Calculated properties

monoclinic ZrO2 (P2_1/c), tellurium-on-oxygen substitution (Te(O)), ground-state configuration in each charge state; HSE06 hybrid DFT (remark: not checked against measurements); change in defect formation energy at -1.5% volumetric strain under hydrostatic deformation, charge state +2, Fermi level at the VBM: 347 meV; change in defect formation energy at +1.5% volumetric strain under hydrostatic deformation, charge state +2, Fermi level at the VBM: -363 meV; formation energy at -2% (001) biaxial strain relative to the unstrained crystal, charge state +2, Fermi level at the valence band maximum: 521 meV; formation energy at +2% (001) biaxial strain relative to the unstrained crystal, charge state +2, Fermi level at the valence band maximum: -616 meV; formation energy change ΔE_form at the VBM for defect charge +2 (uniaxial stress ∥ [100], -1% strain): 126 meV; formation energy change ΔE_form at the VBM for defect charge +2 (uniaxial stress ∥ [100], +1% strain): -134 meV
4H-SiC (P6_3mc), boron interstitial defect (B(i)), ground-state configuration in each charge state; HSE06 hybrid DFT (remark: not checked against measurements); change in defect formation energy at -1.5% volumetric strain under hydrostatic deformation, charge state +1, Fermi level at the VBM: 55 meV; change in defect formation energy at +1.5% volumetric strain under hydrostatic deformation, charge state +1, Fermi level at the VBM: -54 meV; formation energy at -2% (001) biaxial strain relative to the unstrained crystal, charge state +1, Fermi level at the valence band maximum: -17 meV; formation energy at +2% (001) biaxial strain relative to the unstrained crystal, charge state +1, Fermi level at the valence band maximum: 129 meV; formation energy change ΔE_form at the VBM for defect charge +1 (uniaxial stress ∥ [100], -1% strain): 51 meV; formation energy change ΔE_form at the VBM for defect charge +1 (uniaxial stress ∥ [100], +1% strain): 46 meV
HfZrO4 (Pc), Si on Hf's site next to a vacancy of O, an ordered alloy, in its lowest form at each charge; HSE06 hybrid DFT (remark: the supercell may bias an open shell's anisotropy; not checked against measurements); change in defect formation energy at -1.5% volumetric strain under hydrostatic deformation, charge state -1, Fermi level at the VBM: 49 meV; change in defect formation energy at +1.5% volumetric strain under hydrostatic deformation, charge state -1, Fermi level at the VBM: -59 meV; formation energy at -2% (001) biaxial strain relative to the unstrained crystal, charge state -1, Fermi level at the valence band maximum: -19 meV; formation energy at +2% (001) biaxial strain relative to the unstrained crystal, charge state -1, Fermi level at the valence band maximum: -169 meV; formation energy change ΔE_form at the VBM for defect charge -1 (uniaxial stress ∥ [100], -1% strain): -29 meV; formation energy change ΔE_form at the VBM for defect charge -1 (uniaxial stress ∥ [100], +1% strain): 15 meV
wurtzite GaN, phosphorus-fluorine pair (P(N)–F(i)), ground-state configuration in each charge state; HSE06 hybrid DFT (remark: not checked against measurements); change in defect formation energy at -1.5% volumetric strain under hydrostatic deformation, charge state +1, Fermi level at the VBM: 412 meV; change in defect formation energy at +1.5% volumetric strain under hydrostatic deformation, charge state +1, Fermi level at the VBM: -402 meV; formation energy at -2% (001) biaxial strain relative to the unstrained crystal, charge state +1, Fermi level at the valence band maximum: 792 meV; formation energy at +2% (001) biaxial strain relative to the unstrained crystal, charge state +1, Fermi level at the valence band maximum: -618 meV; ΔE_form (-1% strain, uniaxial stress ∥ [100], q = +1, E_F at VBM, most stable orientation): 153 meV; ΔE_form (+1% strain, uniaxial stress ∥ [100], q = +1, E_F at VBM, most stable orientation): -127 meV
diamond-cubic Ge (Fd-3m), interstitial O, in its lowest form at each charge; HSE06 hybrid DFT; change in defect formation energy at -1.5% volumetric strain under hydrostatic deformation, charge state 0: 96 meV; change in defect formation energy at +1.5% volumetric strain under hydrostatic deformation, charge state 0: -93 meV; E_f(ε) − E_f(0) for charge state q = 0, biaxial strain ε = -2% in the (001) plane, most favorable orientation: 156 meV; E_f(ε) − E_f(0) for charge state q = 0, biaxial strain ε = +2% in the (001) plane, most favorable orientation: -167 meV; change in defect formation energy at -1% strain under uniaxial stress along [110] for charge state 0, most favorable orientation: 0 meV; change in defect formation energy at +1% strain under uniaxial stress along [110] for charge state 0, most favorable orientation: -79 meV
MnP-type NiSi (Pnma), gallium-on-nickel substitution (Ga(Ni)); GGA-PBEsol (remark: not checked against measurements); formation energy change ΔE_form for a -1.5% hydrostatic change in cell volume: 123 meV; formation energy change ΔE_form for a +1.5% hydrostatic change in cell volume: -121 meV; ΔE_f at -2% biaxial strain in the (001) plane: 262 meV; ΔE_f at +2% biaxial strain in the (001) plane: -274 meV; ΔE_f at -1% strain under uniaxial stress along [100]: 3 meV; ΔE_f at +1% strain under uniaxial stress along [100]: -8 meV
MgO (Fm-3m), Cu on Mg's site, in its lowest form at each charge; HSE06 hybrid DFT (remark: not checked against measurements); change in defect formation energy at -1.5% volumetric strain under hydrostatic deformation, charge state -1, Fermi level at the VBM: 74 meV; change in defect formation energy at +1.5% volumetric strain under hydrostatic deformation, charge state -1, Fermi level at the VBM: -72 meV; formation energy shift for q = -1 at E_F = E_V under -2% in-plane biaxial strain on (001), energetically preferred orientation: 67 meV; formation energy shift for q = -1 at E_F = E_V under +2% in-plane biaxial strain on (001), energetically preferred orientation: -178 meV; ΔE_form (-1% strain, uniaxial stress ∥ [110], q = -1, E_F at VBM, most stable orientation): -3 meV; ΔE_form (+1% strain, uniaxial stress ∥ [110], q = -1, E_F at VBM, most stable orientation): -79 meV
C-type Y2O3, nitrogen-vacancy pair (N(O)–V(Y)), ground-state configuration in each charge state; HSE06 hybrid DFT (remark: the supercell may bias an open shell's anisotropy; not checked against measurements); change in defect formation energy at -1.5% volumetric strain under hydrostatic deformation, charge state 0: 58 meV; change in defect formation energy at +1.5% volumetric strain under hydrostatic deformation, charge state 0: -76 meV; E_f(ε) − E_f(0) for charge state q = 0, biaxial strain ε = -2% in the (001) plane, most favorable orientation: -98 meV; E_f(ε) − E_f(0) for charge state q = 0, biaxial strain ε = +2% in the (001) plane, most favorable orientation: -268 meV; change in defect formation energy at -1% strain under uniaxial stress along [110] for charge state 0, most favorable orientation: -87 meV; change in defect formation energy at +1% strain under uniaxial stress along [110] for charge state 0, most favorable orientation: -69 meV
Si-I, vanadium interstitial defect, ground-state configuration in each charge state; HSE06 hybrid DFT (remark: the spin is unsure); change in defect formation energy at -1.5% volumetric strain under hydrostatic deformation, charge state 0: 41 meV; change in defect formation energy at +1.5% volumetric strain under hydrostatic deformation, charge state 0: -39 meV; change in defect formation energy at -2% biaxial strain in the (001) plane for charge state 0: 38 meV; change in defect formation energy at -1% strain under uniaxial stress along [110], charge state 0: 12 meV; change in defect formation energy at +1% strain under uniaxial stress along [110], charge state 0: -20 meV
α-Al2O3 (R-3c), Na on Al's site, in its lowest form at each charge; HSE06 hybrid DFT (remark: not checked against measurements); change in defect formation energy at -1.5% volumetric strain under hydrostatic deformation, charge state -2, Fermi level at the VBM: 239 meV; change in defect formation energy at +1.5% volumetric strain under hydrostatic deformation, charge state -2, Fermi level at the VBM: -239 meV; formation energy at -2% (001) biaxial strain relative to the unstrained crystal, charge state -2, Fermi level at the valence band maximum: 418 meV; formation energy at +2% (001) biaxial strain relative to the unstrained crystal, charge state -2, Fermi level at the valence band maximum: -882 meV; ΔE_form (-1% strain, uniaxial stress ∥ [100], q = -2, E_F at VBM, most stable orientation): 72 meV; ΔE_form (+1% strain, uniaxial stress ∥ [100], q = -2, E_F at VBM, most stable orientation): -157 meV
wurtzite AlN (P6_3mc), antimony-on-nitrogen substitution (Sb(N)), ground-state configuration in each charge state; HSE06 hybrid DFT (remark: not checked against measurements); change in defect formation energy at -1.5% volumetric strain under hydrostatic deformation, charge state +2, Fermi level at the VBM: 424 meV; change in defect formation energy at +1.5% volumetric strain under hydrostatic deformation, charge state +2, Fermi level at the VBM: -413 meV; formation energy at +2% (001) biaxial strain relative to the unstrained crystal, charge state +2, Fermi level at the valence band maximum: -577 meV; ΔE_form (-1% strain, uniaxial stress ∥ [100], q = +2, E_F at VBM, most stable orientation): 45 meV; ΔE_form (+1% strain, uniaxial stress ∥ [100], q = +2, E_F at VBM, most stable orientation): -141 meV
beta-Si3N4, lead-on-silicon substitution (Pb(Si)), ground-state configuration in each charge state; HSE06 hybrid DFT (remark: not checked against measurements); change in defect formation energy at -1.5% volumetric strain under hydrostatic deformation, charge state 0: 353 meV; change in defect formation energy at +1.5% volumetric strain under hydrostatic deformation, charge state 0: -346 meV; change in defect formation energy at -2% biaxial strain in the (001) plane for charge state 0: 690 meV; change in defect formation energy at +2% biaxial strain in the (001) plane for charge state 0: -690 meV; change in defect formation energy at -1% strain under uniaxial stress along [100] for charge state 0, most favorable orientation: 67 meV; change in defect formation energy at +1% strain under uniaxial stress along [100] for charge state 0, most favorable orientation: -124 meV
A-type La2O3, aluminum-on-lanthanum substitution (Al(La)), ground-state configuration in each charge state; HSE06 hybrid DFT (remark: not checked against measurements); change in defect formation energy at -1.5% volumetric strain under hydrostatic deformation, charge state 0: -43 meV; change in defect formation energy at +1.5% volumetric strain under hydrostatic deformation, charge state 0: 20 meV; change in defect formation energy at -2% biaxial strain in the (001) plane for charge state 0: -514 meV; change in defect formation energy at +2% biaxial strain in the (001) plane for charge state 0: 338 meV; change in defect formation energy at -1% strain under uniaxial stress along [100] for charge state 0, most favorable orientation: -41 meV; change in defect formation energy at +1% strain under uniaxial stress along [100] for charge state 0, most favorable orientation: 31 meV
C (Fd-3m), aluminum on a lattice site (Al(C)), ground-state configuration in each charge state; HSE06 hybrid DFT; change in defect formation energy at -1.5% volumetric strain under hydrostatic deformation, charge state +1, Fermi level at the VBM: 447 meV; change in defect formation energy at +1.5% volumetric strain under hydrostatic deformation, charge state +1, Fermi level at the VBM: -438 meV; ΔE_form (+1% strain, uniaxial stress ∥ [110], q = +1, E_F at VBM, most stable orientation): -246 meV
Si2N2O (Cmc21), F on O's site, in its lowest form at each charge; HSE06 hybrid DFT (remark: not checked against measurements); change in defect formation energy at -1.5% volumetric strain under hydrostatic deformation, charge state +1, Fermi level at the VBM: -16 meV; change in defect formation energy at +1.5% volumetric strain under hydrostatic deformation, charge state +1, Fermi level at the VBM: 3 meV; formation energy at -2% (001) biaxial strain relative to the unstrained crystal, charge state +1, Fermi level at the valence band maximum: -116 meV; formation energy at +2% (001) biaxial strain relative to the unstrained crystal, charge state +1, Fermi level at the valence band maximum: 1 meV; formation energy change ΔE_form at the VBM for defect charge +1 (uniaxial stress ∥ [100], -1% strain): -51 meV; formation energy change ΔE_form at the VBM for defect charge +1 (uniaxial stress ∥ [100], +1% strain): 46 meV
monoclinic HfO2 (P2_1/c), aluminum-vacancy pair (Al(Hf)–V(O)), ground-state configuration in each charge state; HSE06 hybrid DFT (remark: it may have changed its form; not checked against measurements); change in defect formation energy at -1.5% volumetric strain under hydrostatic deformation, charge state +1, Fermi level at the VBM: -108 meV